Task: estimate the HSE06+D3 result for krypton (Kr) in P63/mmc, No. 194.
Answer: electron effective mass 0.53 m_e
Experiment gives Kr (solid, Fm-3m) an electron mass of 0.5 m_e (from Wannier series of methyl iodide impurity, impurity absorption spectra).

Q: What does EAM (force field) give for PdCuAu6 in I4/mmm?
A: The B_0 is 166 GPa.

Task: estimate the rev-vdW-DF2 result for ScAgZn4 in P63mc.
Answer: electronic density of states near the Fermi level (within about 0.4 eV) 0.517 states/eV per atom

Task: estimate the BEEF-vdW result for CuPt2Cr in P4/mmm, No. 123.
Answer: average volume per atom 14.2 A^3/atom

Q: What does LC-ωPBE give for stannite-type InMn2CuSe4?
A: The magnetic moment is 0.00 μ_B/atom.

Q: What does HSE06 give for In8La2SrBa5 in I4/mmm, No. 139?
A: The electronic density of states near the Fermi level (within about 0.4 eV) is 0.537 states/eV per atom.

Q: What does PBEsol give for Cu3AuMg2 in R-3m, No. 166?
A: The electronic density of states near the Fermi level (within about 0.2 eV) is 0.435 states/eV per atom.

Q: What does BLYP give for TaZr2Sb in P4/mmm, No. 123?
A: The electronic density of states near the Fermi level (within about 0.2 eV) is 0.590 states/eV per atom and the Fermi velocity averaged over the Fermi surface is 4.096 10⁵ m/s.

Q: What does HSE06 give for Al3Cu3Co in R3m, No. 160?
A: The computed E_g is 0.00 eV.

Task: estimate the PET-OMAD-S (machine-learned potential) result for Ga4BPAs4 in Imm2 (+1% biaxial strain in the (100) plane).
Answer: average volume per atom 20.4 A^3/atom

Q: What does WC give for SnIn2P in P63/mmc, No. 194?
A: The computed E_g is 0.00 eV.

Task: estimate the PBEsol result for Ir2PtMn in Pmmm (on the lattice of Co2PtMn).
Answer: electronic density of states near the Fermi level (within about 0.4 eV) 0.898 states/eV per atom

Task: estimate the r2SCAN+D3(BJ) result for Ga2In2SSe3 in Pm, No. 6 ((001) in-plane biaxial strain of -3.6%, no out-of-plane cell relaxation).
Answer: computed direct gap E_g,dir 1.597 eV

Task: estimate the HSE06 result for a sheet of HfZrTaS6 (+2.4% biaxial strain in its plane).
Answer: computed E_g 0.00 eV

Q: What does r2SCAN give for CoIr2Zr4 in R-3m, No. 166 ((0001) biaxial strain, ε = +1%)?
A: The magnetic moment is 0.18 μ_B/atom.

Q: What does vdW-DF2 give for RuNi2Cu2 in Imm2 (remark: doubtful: it includes the strain energy of another functional's geometry)?
A: The formation energy is 0.22 eV atom⁻¹.

Task: estimate the r2SCAN result for Sn2Zn2SiO8 in C2/m, No. 12 (at the lattice parameters of Cd2Sn2SiO8).
Answer: mean nearest-neighbour distance 1.902 Å and mean distance between the zinc site and the 6 closest atoms 2.404 Å

Q: What does vdW-DF2 give for Zr8Co3Cu in C222 (+0.5% biaxial strain in the (010) plane)?
A: The average volume per atom is 19.7 A^3/atom.

Task: estimate the PBEsol result for Cr2NiScO6 in R3, No. 146 (-3.6% strain along [11-20], no Poisson relaxation).
Answer: magnetic moment 0.30 μ_B/atom

Task: estimate the r2SCAN result for In6AuCuPd8 in I4/mmm, No. 139.
Answer: formation energy -0.47 eV atom⁻¹

Task: estimate the rev-vdW-DF2 result for P2AsSe2 in C2/m.
Answer: electronic density of states near the Fermi level (within about 0.2 eV) 0.102 states/eV per atom

Q: What does r2SCAN give for BaSrLaRuO6 in F-43m (remark: not the ground state)?
A: The volumetric mass density is 6.003 g/cm3, the mean nearest-neighbour distance is 2.197 Å, the a-axis length is 8.530 Å and the mean distance between the lanthanum site and the 6 closest atoms is 2.321 Å.

Task: estimate the r2SCAN+D3(BJ) result for Bi8TeSe3S2 in Pm, No. 6.
Answer: formation energy -0.30 eV atom⁻¹

Q: What does PBEsol give for FePt4Ni4 in I4/mmm (-1.6% uniaxial strain along [100])?
A: The c is 3.758 Å, the volumetric mass density is 15.69 g/cm3, the mean nearest-neighbour distance is 2.483 Å, the shortest Ni nearest-neighbour distance is 2.480 Å, the longest Ni–X distance (X = first-shell neighbor) is 2.713 Å and the mean transverse strain ε_trans is 0.488 %.

Task: estimate the HSE06 result for Hg3CdBe3S7 in R3m, No. 160 (+1% uniaxial deformation along [0001]).
Answer: computed E_g 1.11 eV

Q: What does PBEsol give for VCrC in P-31m?
A: The lowest zone-center optical phonon frequency (negative if imaginary) is 139.8 cm⁻¹.

Q: What does PBEsol give for L21 AlCo2Ta ((001) in-plane biaxial strain of +1%, no out-of-plane cell relaxation) (remark: doubtful)?
A: The spin polarization near E_F is 27.98 %.

Task: estimate the r2SCAN result for AlZnCo2Pd2Ti2 in P-4m2, No. 115.
Answer: average volume per atom 13.4 A^3/atom

Task: estimate the PBEsol result for Al4CoPt2Ir in Cmmm, No. 65.
Answer: formation energy -0.85 eV atom⁻¹

Q: What does HSE06+BSE give for TiAl2MnO6 in R3, No. 146 ((0001) biaxial strain, ε = +1%) (remark: not the ground state)?
A: The E_B of the lowest-lying direct exciton is 0.684 eV, the photon energy of the first optically allowed exciton resonance is 2.747 eV and the index of refraction at 589 nm (excitons included) is 2.246.

Q: What does PBEsol give for Zr3Si5C8 in P3m1, No. 156?
A: The hole conductivity effective mass (directional harmonic mean) is 0.335 m_e.

Task: estimate the r2SCAN-L result for Mo7W5 in P2/m, No. 10 ((001) biaxial strain, ε = +1%) (remark: doubtful).
Answer: electronic density of states near the Fermi level (within about 0.4 eV) 0.546 states/eV per atom